β-oxygen (O) by mBJ → computed band gap 5.17 eV
V7Cu (space group I4/mmm, #139) by DFT (PBEsol) → bulk modulus 195 GPa